Sr2Mg (I4/mmm, No. 139) by r2SCAN => interband ε2 (0.5 eV) 58, interband ε2 (0.75 eV) 25, interband ε2 (1 eV) 20, interband ε2 (1.25 eV) 17, interband ε2 (1.5 eV) 8.9, interband ε2 (2 eV) 5.7